When a regular Si-O bond near the interface of SiO2 on the polar faces of 4H-SiC (1.7 Å into the amorphous SiO2 from interface 1, the Si face, (0001), of 4H-SiC against SiO2, total charge 0, reaction: Si-O + H2 → Si-H + H-O) is calculated with HISS + transition-state theory with a kT/h prefactor (remark: one path at one site in one model; not checked against measurements), the base-10 logarithm of the zero-point-corrected forward rate in s⁻¹ at 125 °C is -28.3, the base-10 logarithm of the zero-point-corrected forward rate in s⁻¹ at 400 °C is -11.2, the log10 kr (s⁻¹, ZPE-corrected, T = 125 °C) is -2.6 and the log10 kr (s⁻¹, ZPE-corrected, T = 400 °C) is 4.0.

When a Si dangling bond (backed by two O and one Si) near the interface of SiO2 on Si(111) (1.4 Å into the amorphous SiO2 from interface 1, total charge 0, reaction: Si• + NH3 → Si-NH2 + H) is calculated with LC-ωPBE + transition-state theory with a kT/h prefactor (remark: one path at one site in one model; the released atom ends up bonded, not free; an end point may not be fully relaxed; more than one step, with one saddle converged; not checked against measurements), the base-10 logarithm of the zero-point-corrected forward rate in s⁻¹ at 125 °C is 10.3 and the base-10 logarithm of the zero-point-corrected forward rate in s⁻¹ at 400 °C is 11.6.